Simulation summary

When Ca2Zr7O16 [P-1] is calculated with DFT-r2SCAN, the average volume per atom is 12.3 Å³/atom.
We ran time-dependent r²SCAN on Li2ThS3 [C2/m] and found that its main EELS peak energy (TDDFT) is 17.6 eV.
When Te7S2 [C2] is calculated with AMSET without the carriers' screening of phonons (r²SCAN's bands fitted to HSE06's, with spin-orbit coupling), the AMSET-predicted Seebeck coefficient α at nh = 10¹⁹ cm⁻³ and T = 300 K is 283 μV K⁻¹, the intrinsic hole–polar-phonon scattering rate at 300 K is 28.3 per ps and the Fröhlich scattering fraction for holes in the impurity-free crystal at 300 K is 69 %.
When the (1 1 0) surface plane of BiSe [Fm-3m] is calculated with DFT-r2SCAN, the E_surf is 0.24 J/m2.
When BaHgZn4 [P6/mmm] (treated as non-magnetic) is calculated with DFT-r2SCAN, the heat of formation is -0.17 eV atom⁻¹.
When Hf3Ni3Sb4 [I-43d] is calculated with DFT-HSE06, the theoretical band gap is 0.78 eV.
When Rb2GaAlSn4 [Cc] (temperature: 300) is calculated with DFT-r2SCAN, the r2SCAN BTE lattice thermal conductivity along c at 300 K is 0.41 W/(m·K).
We ran r²SCAN+rVV10 on MgGe4Se2 [R-3m] and found that its density ρ is 4.85 g/cm^3, its E_hull (compound itself excluded from the hull) is 10 meV atom⁻¹ and its cohesion energy is 3.84 eV atom⁻¹.
We ran Boltzmann equation in PET-OMat, on a structure that the potential relaxed and DFT didn't on NiHfGe2O7 [P1] (temperature: 300) and found that its direction-averaged lattice thermal conductivity at 300 K from the phonon BTE with a machine-learning interatomic potential is 4.90 W/(m·K), its lattice thermal conductivity (LTC) along the highest-LTC direction, MLFF-based BTE, 300 K is 6.18 W/(m·K), its smallest eigenvalue of κ_lat (ML potential, phonon BTE, T = 300 K) is 3.44 W/(m·K), its ratio of maximum to minimum directional lattice thermal conductivity at 300 K from the Boltzmann transport equation with a machine learning interatomic potential is 1.80, its directionally averaged lattice thermal conductivity κL of the isotopically pure crystal at 300 K from the phonon BTE with an ML potential is 4.93 W/(m·K) and its average phonon broadening relative to mode frequency at 300 K from the BTE with a machine-learning force field is 2.32 %.
When Tc2GaAlSi2 [C2] is calculated with HSEsol, the heat of formation is -0.67 eV atom⁻¹.
When ZnGa2SnN4 [I-4] is calculated with DFT-r2SCAN, the density ρ is 6.37 g/cm^3, the E_hull (compound itself excluded from the hull) is 14 meV atom⁻¹ and the cohesion energy is 4.05 eV atom⁻¹.
When the (1 0 0) surface plane of ordered Ba0.5Ca0.5Ir2 [F-43m] is calculated with DFT-r2SCAN, the work function is 2.69 eV.
We ran DFT-HSE06 on GdCuO2 [Pnma] and found that its HSE06 BTE mean free path Λ50 at 50% thermal conductivity accumulation at 300 K is 55.3 nm and its relative contribution of four-phonon processes to the scattering of heat-carrying modes at 300 K, from the Boltzmann transport equation with HSE06 is 11.1 %.
When Zn2W3O8 [P63mc] (temperature: 300) is calculated with DFT-HSE06, the largest eigenvalue of the κl tensor at 300 K (HSE06 + BTE) is 14.23 W/(m·K), the mean phonon thermal conductivity κph at 300 K for isotopically pure material (Boltzmann transport, HSE06) is 11.84 W/(m·K), the relative contribution of four-phonon processes to the scattering of heat-carrying modes at 300 K, from the Boltzmann transport equation with HSE06 is 4.7 %, the HSE06 BTE mean free path Λ50 at 50% thermal conductivity accumulation at 300 K is 92.3 nm, the lattice contribution to the a-axis thermal conductivity at 300 K (HSE06 + BTE) is 14.23 W/(m·K) and the phononic thermal conductivity κph parallel to the crystallographic b axis at 300 K from the BTE at the HSE06 level is 14.23 W/(m·K).
We ran DFT-PBEsol on NbRu3RhGa3 [R-3m] and found that its heat of formation is -0.47 eV atom⁻¹.
When GaSn2Bi [I-42d] is calculated with r²SCAN+rVV10, the shear modulus is 21 GPa and the Young's modulus is 55 GPa.
When MgBeP2S6 [P-31c] is calculated with HSE06+D3, the average volume per atom is 18.2 Å³/atom.
When the (011) surface of CsCuScTe3 [Cmcm] is calculated with r²SCAN+rVV10, the work function is 5.14 eV.
We ran r²SCAN+rVV10 on NiPtS2Br2 [R-3m] and found that its heat of formation is -0.56 eV atom⁻¹.
When SrGdTiVO6 [P21] is calculated with r²SCAN+U, the frequency of the softest optical mode at the Brillouin-zone center is 86 cm-1.
We ran DFT-r2SCAN on rutile NiO2 and found that its average volume per atom is 8.7 Å³/atom.
When the (0 0 1) surface plane of Sr4Ge3N2 [P21/m] is calculated with r²SCAN+rVV10, the E_surf is 0.94 J/m2.
We ran r²SCAN+rVV10 on LiMg4Pd4GeSb3 [Pmm2] and found that its CIELAB a* − b* is 8.0.
We ran DFT-r2SCAN on Mo3FeNi2N [Fd-3m] and found that its largest atomic magnetic moment is 3.04 Bohr magnetons, its magnetisation μ0M is 0.63 T, its magnitude of the spin polarization at the Fermi level is 9 % and its E(lowest non-FM order) − E(FM) is 15 meV per magnetic atom.
When YAc3Be4O10 [P1] is calculated with DFT-r2SCAN, the average volume per atom is 11.8 Å³/atom.
When TaW2 [P-3m1] is calculated with DFT-r2SCAN, the average volume per atom is 16.5 Å³/atom.
When Sc3C4 [P4/n] is calculated with DFT-r2SCAN, the average volume per atom is 12.0 Å³/atom.
When Li5Ag2CuMg4Ge4Te16 [P-4] is calculated with Meep, on r²SCAN with the gap of HSE06, the polarization extinction ratio (PER) of the wire grid at 248 nm is 62.0 dB and the TM transmittance of the wire-grid polarizer at 248 nm is 41 %.
We ran DFT-r2SCAN on the (11-22) surface plane of Ba2Pb [P63/mmc] (remark: perhaps lowered by a distortion) and found that its E_surf is 0.46 J/m2.
We ran r²SCAN+rVV10 on ScTe [P4/nmm] and found that its net magnetization is 0.00 μ_B/atom.
When MgCdSb4 [F222] (temperature: 300) is calculated with r²SCAN+rVV10, the r2SCAN BTE lattice thermal conductivity along c at 300 K is 2.21 W/(m·K).
When the (2 1 0) surface plane of Li2MgAg [Fm-3m] is calculated with DFT-r2SCAN, the E_surf is 0.73 J/m2.